A copper substitutional on magnesium (5-fold site) in Mg₃BN₃ (magnesium boronitride) (#123) (1 in every 24 substituted) was studied in r2SCAN+rVV10 (remark: doubtful), where its net spin moment of the cell equals 0.333 μB and its largest spin moment on one atom equals 0.191 μB.